Simulation summary

Within r²SCAN, an In vacancy near the Al2O3/As-terminated In0.5Ga0.5As(001) interface (in In0.5Ga0.5As, 8.4 Å off interface 2, lower face (001) of In0.5Ga0.5As terminated by As against Al2O3, bonded to 4 As) (remark: one site in one model; a metastable level in HSE06; the defect moves or rebonds away from this site; not converged with the cell's size; a broken-symmetry spin state; the same calculation in HSE06 missed its lab check) is found to have a transition level above valence band of In0.5Ga0.5As (+1/-1) of 0.15 eV.